{"compound": "SrMn3O4", "space_group": "Cmmm", "method": "PBEsol+U", "net magnetic moment μ [μB per atom]": 1.7}